First-principles data

[r²SCAN+rVV10] AlCl3 on clean β-Si3N4(0001), coverage 0.67 × 10¹⁴ cm⁻², molecular state (remark: the surface is metastable, as it has a lower form; at best metastable, as a reacted form is lower in r2SCAN+rVV10): d_min(Cl_ads-Si_surf) = 2.17 Å, d_min(Al_ads-N_surf) = 1.79 Å, largest change in aluminum-chlorine bond length on adsorption = 0.293 Å
[rev-vdW-DF2] Cl adatom on Si-precovered tetragonal MoSi2(112) (Si termination plus 4.8 Si adatoms/nm²), 1.24 nm² surface supercell (remark: an adsorbed state may be short-lived): d_min(Cl–Si), adsorbate Cl to surface Si = 2.12 Å
[rev-vdW-DF2] atomic Cl adsorbed on Mo(321) precovered with 16.2 Si per nm², 1.11 nm² cell (remark: the surface itself rearranges): d_min(Cl–Si), adsorbate Cl to surface Si = 2.09 Å